First-principles data

Compound & Space group & Case & Functional & Remark & Result & expt. \\
\hline
LiMgN (lithium magnesium nitride) & - & (101) film, roughly 12 Å in thickness, outermost Li sites occupied by K & HSE06 & - & ionization energy 1.82 eV & - \\
powellite (calcium molybdenum oxide) & - & (001) face, 5.7 Å slab & PBEsol & - & ionization energy 7.36 eV & - \\
BiSbSeTe2 & R3m & sheet, 1 layer & PBE+D3(BJ) & doubtful & ionization energy 5.51 eV & - \\
trigonal Al₃P₂As(112̄0) surface & #156 & 7.8 Å slab & PBEsol & - & ionization energy 5.62 eV & - \\
VMoNi4 & C2/m & (110) surface, 9.8 Å film & PBE & - & density of states within about 0.2 eV of the Fermi level 1.008 states/eV per atom & - \\
rhombohedral ScNbC₂(101̄0) surface & #166 & 5.5 Å slab & PBE & - & density of states within about 0.2 eV of the Fermi level 0.733 states/eV per atom & - \\
tetragonal Ni₄AgZn₅ & #123 & - & PBE & - & energy of formation -0.21 eV/atom & - \\
CaIn2Si2 & P4mm & - & PBEsol & - & density of states within about 0.4 eV of the Fermi level 0.191 states/eV per atom & - \\
trigonal ordered CuGa₀.₅Al₀.₅O₂(112̄0) surface & #164 & 7.3 Å slab & PBEsol & - & electron affinity 3.79 eV & - \\
rhombohedral TiSnTaS₆ & #146 & sheet, 1L & r2SCAN+D3(BJ) & - & density of states within about 0.2 eV of the Fermi level 0.195 states/eV per atom & - \\
Zr3CN2 & Immm & (010) surface, 6.9 Å film & PBE & doubtful: it includes the strain energy of another functional's geometry & surface energy 1.40 J/m2 & - \\
CdNiCl4 & C2/m & sheet, 2 layers & rVV10 & - & net moment 0.33 μB/atom & - \\
3C-carborundum & - & neutral Liᵢ, Si-rich case, periodic cell with 54 atoms & PBE & doubtful & defect formation energy 1.71 eV & - \\
rhombohedral Si₂CGe & #160 & Sb_Si (next to 4 C), 1 out of 16 & TPSS & - & density of states within about 0.4 eV of the Fermi level 0.171 states/eV per atom & - \\
trigonal ordered Sn₀.₅Ge₀.₅Se₂ & #164 & - & PBE+rVV10L & doubtful & density of states within about 0.4 eV of the Fermi level 0.244 states/eV per atom & - \\
ScSb (scandium monoantimonide) & - & (001) film, approximately 12 Å thick & LDA (VWN) & - & density of states within about 0.2 eV of the Fermi level 0.188 states/eV per atom & - \\
Ca2P & R-3m & - & PET-MAD-S 1.6 (machine-learned potential) & - & volume 34.8 Å³/atom & - \\
orthorhombic ordered LiBiSe₁.₅S₀.₅(100) surface & #44 & 11.2 Å slab & PBE0@PBE & - & calculated smallest direct gap 1.952 eV & - \\
tetragonal ordered AlP₀.₂As₀.₈ & #119 & - & PBEsol & - & hole mass (harmonic mean over directions) 0.255 m_e; shear modulus (Hill average) 40.67 GPa; Young's modulus (Hill average) 103.3 GPa; elastic constant C11 137.8 GPa; elastic constant C12 31.34 GPa & - \\
tetragonal ordered Hf₀.₅Zr₀.₂₅Ti₀.₂₅O₂ & #121 & - & PET-OMat-S (machine-learned potential) & - & volume 11.2 Å³/atom & - \\
hexagonal SrCuP(112̄0) surface & #194 & 6.2 Å slab & PBE & - & electron affinity 3.33 eV & - \\
rhombohedral FeScO₃ & #155 & neutral V_Sc, 40-atom simulation cell & r²SCAN & - & calculated widest gap near the Fermi level 0.883 eV; calculated gap between filled and empty levels 0.883 eV & - \\
orthorhombic VSn₂(010) surface & #70 & 9.5 Å slab & r²SCAN & - & work function 4.09 eV & - \\
monoclinic ordered Ta₀.₅Nb₀.₅C(100) surface & #12 & 15.9 Å slab & PBE & - & work function 3.93 eV & - \\
L12 Ni₃Pt(111) surface & - & 8.3 Å slab & PBEsol & - & surface energy 2.09 J/m2 & - \\
trigonal ordered Mg₀.₅Zn₀.₅O & #156 & Sb_Mg (site 1 of 2), 1 out of 8 & PET-MAD-S 1.6 (machine-learned potential) & - & substitution energy 6.00 eV & - \\
TaWN2 & P3m1 & (11-20) surface, 7.6 Å film & r²SCAN & - & density of states within about 0.2 eV of the Fermi level 0.391 states/eV per atom & - \\
monoclinic ordered Na₀.₇₅Li₀.₂₅Ta₀.₅Nb₀.₅O₃ & #8 & - & WC & doubtful: it includes the strain energy of another functional's geometry & energy of mixing from Li2TaNbO6 and Na2TaNbO6 in the Amm2 structure 2.103 meV/atom & - \\
MgZn2O3 & P3m1 & Cu substituting for Zn (site 1 of 2), 1 in 8 & r²SCAN & - & lattice constant a 3.220 Å; lattice constant c 7.896 Å; mean distance from the doped site to its 4 nearest neighbours 1.987 Å; change in volume per atom -0.195 % & - \\
LiSc2Ga2 & P4/mbm & - & PBE & - & elastic constant C33 99.01 GPa; elastic constant C44 59.19 GPa; Poisson's ratio (Hill average) 0.261; longitudinal speed of sound in a polycrystal 5.170 km/s; transverse speed of sound in a polycrystal 2.942 km/s; elastic Debye temperature 361.9 K & - \\
t-hafnium(IV) oxide(100) surface & - & 3.6 Å slab & r²SCAN & - & electron affinity 2.08 eV & HfO2 (phase not stated): electron affinity = 2.5 eV \\
rock-salt YSe & Fm-3m & P substituting for Se, 25% P & r²SCAN & doubtful & density of states within about 0.4 eV of the Fermi level 0.411 states/eV per atom & - \\